Calculations on an ordered substitutional alloy with Ge occupying 1/8 of the In sites in InP (indium phosphide) (F-43m, cubic) (neutral In7GeP8 supercell, space group F-43m, (111)[11-2] shear, all other stress components relaxed) with GGA-PBEsol (remark: not checked against measurements; earlier instabilities weren't tested) yield a theoretical shear strength at the first true-stress peak of 3.10 GPa, a critical engineering shear strain at the stress peak of 31.5 % and a relative change in ideal shear strength τ_max vs. the pure host of -22.1 %.
Calculations on Co (cobalt) (P63/mmc, hexagonal) ([1-100] shear on (0001) at fixed hydrostatic p = 8 GPa, other σij relaxed, σ and ε taken with respect to the unsheared state at p) with RPBE (remark: not checked against measurements) yield a theoretical shear strength at the first true-stress peak of 6.52 GPa and a critical engineering shear strain at the stress peak of 8.6 %.